First-principles data

Compound & Symmetry & Method & Remark & Result \\
\hline
cubic Co3 Ni1 & Pm$\bar{3}$m, cubic & r2SCAN & - & maximum local moment m$_{max}$ 1.99 Bohr magnetons; magnetisation μ$_{0M}$ 1.71 T; Fermi-level spin polarization magnitude 67 %; energy change from FM to the most stable non-FM ordering 172 meV per magnetic atom \\
P6/mmm LaCu2(10-11) on F-43m BAs(110) & - & r2SCAN+rVV10 & - & shortest interatomic distance across the interface 2.10 Å; interfacial dipole energy -1.79 eV \\
CaCl$_{2}$(110) (Pnnm) with an InGaP$_{2}$(100) (P$\bar{4}$m2) [zincblende (110)] overlayer & - & r2SCAN+rVV10 with HSE06 band edges & - & valence-band edge of InGaP$_{2}$ above that of CaCl$_{2}$ 2.86 eV; conduction-band edge of InGaP$_{2}$ above that of CaCl$_{2}$ -2.40 eV \\
2D heterostructure Mg(OH)$_{2}$/PtSeS & - & r2SCAN+rVV10 with HSE06 band edges & - & conduction-band edge of Mg(OH)$_{2}$ above that of PtSeS 3.49 eV \\
F-43m LiZnP(110) on R-3m RbYS2(10-14) & - & r2SCAN+rVV10 & - & ideal work of separation (W$_{sep}$) 0.722 J/m2; shortest interatomic distance across the interface 2.36 Å; interfacial dipole energy 0.839 eV \\
Na(110) coating on rhombohedral oxyfluoride-structured YOF(0001) & - & r2SCAN+rVV10 & this method failed a lab check: a work of adhesion's change between two substrates & separation work 0.320 J/m2; interfacial work of adhesion (bounded above by 2γ of the metal) 0.316 J/m2; θ$_{c}$ 78.3 ° \\
Ti$_{3}$AlN(110) (Pm$\bar{3}$m)/Ru(0001) (P6$_{3}$/mmc) stack, lattice match 2 & - & r2SCAN+rVV10 & - & ideal work of separation (W$_{sep}$) 5.15 J/m2; shortest interatomic distance across the interface 2.36 Å; contact potential difference Φ(Ti$_{3}$AlN) − Φ(Ru) -1.68 eV \\
Ir2Si on Si(111) & - & r2SCAN & - & interfacial energy γ 0.0502 J/m2 \\